Simulation summary

At the RPBE//rev-vdW-DF2 level, an acetylacetonate (acac) adlayer on Ru(101̄5) (1.35 nm² cell, acac: acetylacetonate) (remark: not checked against measurements; lies above a mixture of thinner and denser layers in rev-vdW-DF2) shows a mean formation energy per adsorbate (3.7 per nm², against CH4(g), H2O(g) and H2(g)) of 6.54 eV.

According to transition-state theory on r2SCAN+rVV10, the reaction O-[C4H12NSi]* + MoCp2H2 → O-MoH(C5H5)2* + [C4H12NSi]H (MoCp2H2 = bis(cyclopentadienyl)dihydridomolybdenum) at a full inhibitor layer of bis(dimethylamino)dimethylsilane (bound by SiMe2(NMe2)2 + H* → SiC4H12N* + C2H7N; 2.1 per nm²), less one molecule per cell, on amorphous SiO2 with 4.1 OH per nm² (1.45 nm² cell, gas at 10 Pa) (remark: not checked against measurements; an unconfirmed saddle; one patch of a glass that a learned potential made; the reference layer relaxed to a lower form; the slab has a lower form; with estimated vibrations) has a log10 of the net rate per site in s⁻¹, ignoring competing reactions (150 °C) of -27.9, a log10 of the net rate per site in s⁻¹, ignoring competing reactions (250 °C) of -22.7 and a log10 of the net rate per site in s⁻¹, ignoring competing reactions (350 °C) of -19.1.